Simulation summary

r2SCAN+U run on CuMnTeO6 [P42nm] finished: bulk/shear modulus ratio = 2.61, speed of sound (longitudinal) = 6.91 km/s, transverse sound velocity = 3.48 km/s, mean acoustic wave velocity = 3.90 km/s, Debye temperature θD = 532 K, minimum lattice thermal conductivity = 1.6 W/(m K)
r2SCAN with spin–orbit coupling run on CsRb2Ca2Br7 [I4/mmm] finished: spin splitting ΔEVB = 0.00 meV, linear spin-splitting coefficient for holes = 0.00 eV Å, SOC-induced conduction-band spin splitting = 0.00 meV, CB spin-splitting coefficient α = 0.00 eV Å